Calculated properties

double perovskite LiBa2ReO6 [Fm-3m], (110) surface, 8.6 Å film
functional: MACE-MPA-0+D3(BJ) (machine-learned potential)
surface energy per unit area: 0.94 J/m2

L10 NiPt, (110)-oriented surface, 3.8 Å thick film
functional: PBEsol
surface energy per unit area: 2.44 J/m2

ordered Mg$_{0.5}$Cd$_{0.5}$Te [R3m, No. 160], (11$\bar{2}$0)-oriented surface, 4.6 Å thick film
functional: MACE-MPA-0 (machine-learned potential)
surface energy per unit area: 0.21 J/m2

ordered Mg$_{0.25}$Cd$_{0.75}$S$_{0.5}$Se$_{0.5}$ [Cm, No. 8], (010)-oriented surface, 10.5 Å thick film
functional: PBEsol
surface energy per unit area: 0.41 J/m2